VTaRh6 in No. 123
functional: HSEsol
volume: 13.5 Å³/atom

GaAlNP in No. 160, under an applied pressure of 4 GPa
functional: DFT-LDA
volume: 14.7 Å³/atom

Rb2CuAgZn2Se4 in No. 12
functional: r2SCAN meta-GGA
volume: 26.9 Å³/atom

Zn7S6Te in Imm2
functional: Stillinger-Weber (force field)
volume: 21.2 Å³/atom